{"formula": "V2MoFe", "sg": "Fm-3m", "case": "substitutional ruthenium impurity at the iron site, 1 out of 8", "xc": "HSE06", "density of states within about 0.4 eV of the Fermi level [states/eV per atom]": 0.269}
{"formula": "Ti2PBi", "sg": "P63/mmc", "xc": "LDA", "density of states within about 0.4 eV of the Fermi level [states/eV per atom]": 0.581}
{"formula": "Ba2Pd6AlB", "sg": "C2/m", "xc": "HSE06", "density of states within about 0.4 eV of the Fermi level [states/eV per atom]": 0.300}
{"formula": "ScHfPt", "sg": "Pnma", "case": "neutral Sc-on-Pt antisite, 24-atom cell", "xc": "HSE06", "density of states within about 0.4 eV of the Fermi level [states/eV per atom]": 0.563}
{"formula": "La2Ag4ZnAl3", "sg": "C222", "case": "substitutional germanium impurity at the aluminum site (4-fold site), 1 out of 9", "xc": "optPBE-vdW", "density of states within about 0.4 eV of the Fermi level [states/eV per atom]": 0.639}
{"formula": "KSr2Nb3O9", "sg": "P-3m1", "case": "Ba substituting for Sr, 1 in 4", "xc": "PBEsol", "density of states within about 0.4 eV of the Fermi level [states/eV per atom]": 0.201}
{"formula": "Fe7Co5Ni2", "sg": "P4/mmm", "xc": "HSE06", "density of states within about 0.4 eV of the Fermi level [states/eV per atom]": 0.170, "spin polarisation near the Fermi level [%]": 32.79, "largest spin moment on one atom [μB]": 3.371}
{"formula": "LaAl3Si", "sg": "I4mm", "case": "substitutional gallium impurity at the aluminum site (5-fold site), 1 out of 15", "xc": "PBEsol", "density of states within about 0.4 eV of the Fermi level [states/eV per atom]": 0.449}
{"formula": "Mg6In8Ga", "sg": "R-3", "case": "neutral In interstitial, 30-atom cell", "xc": "v2-sregTM", "density of states within about 0.4 eV of the Fermi level [states/eV per atom]": 0.404}
{"formula": "TaW3Se5Te3", "sg": "P3m1", "case": "substitutional arsenic impurity at the selenium site (site 1 of 5), 1 out of 15", "xc": "HSE06", "density of states within about 0.4 eV of the Fermi level [states/eV per atom]": 0.272}
{"formula": "Zr3Pt", "sg": "Pm-3n", "xc": "PBEsol", "density of states within about 0.4 eV of the Fermi level [states/eV per atom]": 1.068}
{"formula": "Mg2YPd5", "sg": "I4/mmm", "case": "substitutional indium impurity at the magnesium site, 1 out of 8", "xc": "optB88-vdW", "density of states within about 0.4 eV of the Fermi level [states/eV per atom]": 0.341}
{"formula": "SrFeB", "sg": "P4/nmm", "case": "substitutional calcium impurity at the strontium site, 1 out of 8", "xc": "HSE06", "density of states within about 0.4 eV of the Fermi level [states/eV per atom]": 0.386, "spin polarisation near the Fermi level [%]": -2.80, "net spin moment of the cell [μB]": 11.15, "largest spin moment on one atom [μB]": 1.549}
{"formula": "Ti3NiS6", "sg": "P-31c", "case": "substitutional tin impurity at the nickel site, 1 out of 4", "xc": "r²SCAN+rVV10", "density of states within about 0.4 eV of the Fermi level [states/eV per atom]": 0.430}
{"formula": "Ti17MoSi6C6", "sg": "Amm2", "xc": "r2SCAN", "density of states within about 0.4 eV of the Fermi level [states/eV per atom]": 0.541}
{"formula": "VTa2NbC4", "sg": "R-3m", "xc": "r²SCAN+rVV10", "density of states within about 0.4 eV of the Fermi level [states/eV per atom]": 0.373}
{"formula": "D03 Fe3Ga", "sg": "Fm-3m", "case": "Sn substituting for Ga, 25% Sn", "xc": "PBEsol", "density of states within about 0.4 eV of the Fermi level [states/eV per atom]": 0.939, "spin polarisation near the Fermi level [%]": -27.61, "net spin moment of the cell [μB]": 23.58, "largest spin moment on one atom [μB]": 2.504}
{"formula": "MnFeSi", "sg": "P-62m", "xc": "OFR2", "density of states within about 0.4 eV of the Fermi level [states/eV per atom]": 0.696, "spin polarisation near the Fermi level [%]": -12.45, "largest spin moment on one atom [μB]": 3.014}
{"formula": "Ta2Nb2MoSe10", "sg": "R3m", "xc": "r²SCAN+D3(BJ)", "density of states within about 0.4 eV of the Fermi level [states/eV per atom]": 0.555}
{"formula": "T′-La2CuO4", "sg": "I4/mmm", "case": "substitutional phosphorus impurity at the oxygen site (4-fold site), 1 out of 20", "xc": "EV93", "density of states within about 0.4 eV of the Fermi level [states/eV per atom]": 0.090}
{"formula": "Sr3Pd6Bi2Sb", "sg": "P-3m1", "case": "neutral Sb-on-Bi antisite, 36-atom cell", "xc": "LDA", "density of states within about 0.4 eV of the Fermi level [states/eV per atom]": 0.346}
{"formula": "6R-TaS2", "case": "substitutional platinum impurity at the tantalum site (site 1 of 2), 1 out of 8", "xc": "mBEEF", "density of states within about 0.4 eV of the Fermi level [states/eV per atom]": 0.517}
{"formula": "ordered ZrW0.5Mo0.5C2", "sg": "P2/m", "case": "neutral vacancy on the molybdenum sublattice, 32-atom supercell", "xc": "PBEsol", "density of states within about 0.4 eV of the Fermi level [states/eV per atom]": 0.320}
{"formula": "Heusler FeCo2Ga", "case": "substitutional hafnium impurity at the gallium site, 25% Hf-doped", "xc": "optB86b-vdW+SOC", "density of states within about 0.4 eV of the Fermi level [states/eV per atom]": 0.714, "net spin moment of the cell [μB]": 19.98, "largest spin moment on one atom [μB]": 2.816, "largest orbital moment on one atom, in size [μB]": 0.064}